Computed values

According to ωB97M-V//ωB97X-D3(BJ), gaseous WF2Cl3⁻ (anion of: trichlorodifluorotungsten) has a ground-state 2S + 1 value of 3.
According to ωB97M-V//ωB97X-D3(BJ), gaseous Ni(CH3N(CH3)CH2CHN(CH3)CH3)Cl2 (remark: spin-contaminated) has a 2S + 1 of the lowest-energy spin state of 2.
At the ωB97M-V//ωB97X-D3(BJ) level, gaseous MoMeF3⁺ (cation of: trifluoro(methyl)molybdenum) shows a ground-state 2S + 1 value of 2.
At the ωB97M-V//ωB97X-D3(BJ) level, gaseous SnO (name: tin monoxide) shows a ground-state 2S + 1 value of 1.
At the ωB97M-V//ωB97X-D3(BJ) level, gaseous CrF3⁺ (cation of: chromium trifluoride) shows a ground-state 2S + 1 value of 3.
According to ωB97M-V//ωB97X-D3(BJ), gaseous WOF⁺ (cation of: fluorooxotungsten) has a ground-state 2S + 1 value of 3.
According to ωB97M-V//ωB97X-D3(BJ), gaseous GaHI⁻ (anion of: hydridoiodogallium) has a ground-state 2S + 1 value of 1.
At the ωB97M-V//ωB97X-D3(BJ) level, gaseous Al(NEtMe2) (name: (ethyldimethylamine)aluminium) shows a ground-state 2S + 1 value of 2.
At the ωB97M-V//ωB97X-D3(BJ) level, gaseous TaCl3(NH2)⁺ (cation of: amidotrichlorotantalum) shows a ground-state 2S + 1 value of 1.
According to ωB97M-V//ωB97X-D3(BJ), gaseous IrO2Cl⁺ (cation of: chlorodioxoiridium) has a ground-state 2S + 1 value of 2.
At the ωB97M-V//ωB97X-D3(BJ) level, gaseous OsS⁺ (cation of: osmium monosulfide) (remark: a ground state's spin is unsure) shows a ground-state 2S + 1 value of 6.
At the ωB97M-V//PBE0-D3(BJ) level, gaseous Mn(CO)4 (remark: a ground state's spin is unsure) shows a spin multiplicity of the lowest-energy spin state of 2.
According to ωB97M-V//PBE0-D3(BJ), gaseous TaH2 has a spin multiplicity of the lowest-energy spin state of 4.
According to ωB97M-V//ωB97X-D3(BJ), gaseous IrCp(CO)(OH2)⁺ (cation of: aqua(carbonyl)(cyclopentadienyl)iridium) has a ground-state 2S + 1 value of 2.
At the ωB97M-V//ωB97X-D3(BJ) level, gaseous SiF⁻ (anion of: fluorosilylidyne radical) shows a ground-state 2S + 1 value of 3.
At the ωB97M-V//ωB97X-D3(BJ) level, gaseous CrMe (name: methylchromium) shows a ground-state 2S + 1 value of 6.
According to ωB97M-V//ωB97X-D3(BJ), gaseous Mo(NtBu)Br2 (name: dibromo(tert-butylimido)molybdenum) has a ground-state 2S + 1 value of 3.
At the ωB97M-V//ωB97X-D3(BJ) level, gaseous NbH4⁺ (rearranged, cation of: niobium tetrahydride) shows a ground-state 2S + 1 value of 3.
According to ωB97M-V//ωB97X-D3(BJ), gaseous Nb(OMe)2⁺ (cation of: dimethoxoniobium) has a ground-state 2S + 1 value of 3.
At the ωB97M-V//ωB97X-D3(BJ) level, gaseous In(C5Me5)Me⁻ (rearranged, anion of: methyl(pentamethylcyclopentadienyl)indium) (remark: a structure keeps a stray imaginary mode) shows a ground-state 2S + 1 value of 1.
At the ωB97M-V//ωB97X-D3(BJ) level, gaseous TiH3⁻ (anion of: titanium trihydride) shows a ground-state 2S + 1 value of 3.
At the ωB97M-V//ωB97X-D3(BJ) level, gaseous Ti(NEt2)⁻ (anion of: (diethylamido)titanium) shows a ground-state 2S + 1 value of 3.
At the ωB97M-V//ωB97X-D3(BJ) level, gaseous WF2(OH) (name: difluoro(hydroxo)tungsten) (remark: a ground state's spin is unsure) shows a ground-state 2S + 1 value of 4.
According to ωB97M-V//ωB97X-D3(BJ), gaseous AlMe(OtBu)⁻ (anion of: (tert-butoxo)(methyl)aluminium) has a ground-state 2S + 1 value of 1.